r2SCAN+rVV10 gives Ba2AuN (R-3m, no. 166) a 1D u_rms(Ba) at 0 K of 0.041 Å, a 1D u_rms(Au) at 0 K of 0.051 Å and a 1D u_rms(N) at 0 K of 0.076 Å.
DFT-r2SCAN gives ThRhGa (P-62m, no. 189) a superconducting gap parameter Δ of 0.084 meV, a λ_L of 71 nm, a SC coherence length (ξ) of 670 nm, a phonon-enhanced Sommerfeld coefficient of 5.9 mJ/(K² mol of formula units), a spin-summed Fermi-level DOS of 0.57 per eV per atom and an unscreened plasma frequency of 3.3 eV.
DFT-r2SCAN predicts that BeGeAsP (I212121, no. 24) has an index of refraction for a-polarized light of 3.222, a refractive index for polarisation parallel to the b-axis of 3.218 and a refractive index for polarisation parallel to the c-axis of 3.204.
DFT-r2SCAN predicts that Ti(PO4)F (C2/c, no. 15) (at T = 600 K) has a lattice thermal conductivity (κ_l) along [100] of 5.0 W m-1 K-1, a lattice thermal conductivity along [010] of 2.0 W m-1 K-1 and a phonon thermal conductivity parallel to c of 4.3 W m-1 K-1.